vdW-DF-cx gives a two-dimensional (2D) nanosheet of brucite H2MgO2 (thickness 1 layer) a valence band maximum below the vacuum level of 4.52 eV. vdW-DF gives a (0001) slab of low quartz (O2Si) (9.2 Å thick film) a valence band maximum below the vacuum level of 8.61 eV. In experiments on O2Si (amorphous), the ionisation energy is 9.4 eV. PBE0@PBE predicts that a two-dimensional (2D) nanosheet of tetragonal PbSnO2 (lead tin oxide) (No. 129) (4 layers thick) has a valence band maximum below the vacuum level of 5.49 eV. PBE gives the (100) surface of Mg5S3Te2 (I-4m2) (4.3 Å film) a valence band maximum below the vacuum level of 4.88 eV. HSE06@PBE predicts that a sheet of SnSSe (C2/m) (1 layer) has a valence band maximum below the vacuum level of 6.61 eV. WC predicts that the (11-20) surface of AlInO3 (R3c) (5.2 Å film) has a valence band maximum below the vacuum level of 6.40 eV. PBEsol gives a (11-20) slab of rhombohedral MgScGaO4 (magnesium scandium gallium oxide) (No. 160) (4.9 Å thick film) a valence band maximum below the vacuum level of 5.62 eV. LDA gives a (111) slab of cubic PbF2 (lead fluoride) (No. 225) (6.9 Å thick film) a valence band maximum below the vacuum level of 7.03 eV.